At the DFT-LDA level, Zr2Ti2IrCu [Pmm2] (2 + 2 superlattice) shows a DOS near E$_F$ (about ±0.4 eV) of 0.856 states/eV per atom.
According to HSE06 hybrid DFT, NiRhTa$_2$ [Pmm2, No. 25] (periodic 1/1 multilayer) has a DOS near E$_F$ (about ±0.4 eV) of 0.612 states/eV per atom.
According to LAK, BaSrIr2 [Pmc21] has a DOS near E$_F$ (about ±0.4 eV) of 0.479 states/eV per atom.
At the r2SCAN meta-GGA level, HfZrCSe [P-6m2] shows a DOS near E$_F$ (about ±0.4 eV) of 0.213 states/eV per atom.